DFT results

formula  symmetry  theory  remark  result
Nb<sub>5</sub>AlSn<sub>2</sub>  I4/mcm, tetragonal  r2SCAN+rVV10  -  density 8.24 g/cm³; energy above competing phases -29 meV/atom; cohesive energy 5.84 eV/atom; states at Fermi level 0.56 per eV per atom
MgNiAl2  Cmcm  DFT-r2SCAN  -  computed band gap 0.0 eV
CsFeAl<sub>2</sub>F<sub>9</sub>  C2/c, monoclinic  DFT-r2SCAN  the magnetic order is undecided  largest atomic moment 3.42 μB; magnetisation 0.00 T; lead of parallel spins over the best other order 0.0 meV per magnetic atom
LaMg<sub>3</sub>Sb<sub>5</sub>Se<sub>6</sub>S<sub>6</sub>  Cm, monoclinic  DFT-HSE06  -  computed band gap 2.1 eV